Simulation summary

| compound | space group | functional | shear modulus [GPa] | Young's modulus [GPa] |
|---|---|---|---|---|
| SrZnSi | P63/mmc, #194 | DFT (LDA) | 42 | 103 |
| Lu2Mg3O6 | Fddd | DFT (r2SCAN) | 82 | 203 |
| Zn7BeTeSe7 | R3m, #160 | DFT (r2SCAN) | 31 | 80 |
| Ti2ClF7 | C2/c, #15 | DFT (r2SCAN) | 4 | 9 |
| indium(III) selenide (In2Se3) | P31m, #157 | r2SCAN+rVV10 | 13 | 34 |
| CsCo20Ge6 | P-3m1, #164 | DFT (r2SCAN) | 56 | 146 |
| CuMg2GaTe4 | I-42m, #121 | r2SCAN+rVV10 | 18 | 47 |
| ScZrFe2RuAl | Cmc21, #36 | DFT (r2SCAN) | 66 | 171 |
| GeSbO3(AsO4) | P-1, #2 | r2SCAN+rVV10 | 34 | 87 |
| Mg6Ni3CdZn2Sb3Te6 | P3m1 | r2SCAN+rVV10 | 30 | 78 |
| Mn5CuSb3 | P4/nmm, #129 | DFT (r2SCAN) | 27 | 68 |
| GaZrF7 | P21/c, #14 | DFT (r2SCAN) | 61 | 150 |